According to HSE06, half-Heusler ZrCoBi has a calculated band gap of 1.3 eV.
According to AMSET without the carriers' screening of phonons (r²SCAN's bands fitted to HSE06's, with spin-orbit coupling), CuMg2InSe4 [I-42m] (temperature: 600, bands: hse06, carriers: electrons, doping: 19) has a Seebeck coefficient with 10¹⁹ electrons per cm³ at 600 K by AMSET of -178 μV/K, a peak power factor with electrons at 600 K by AMSET of 4.7 μW/(cm K²), a peak power factor with electrons at 600 K by AMSET along the best axis of 5.0 μW/(cm K²), a ratio of the best axis's peak power factor with electrons at 600 K by AMSET to the worst axis's at that doping of 1.2 and a peak figure of merit with electrons at 600 K for an assumed lattice of 0.24.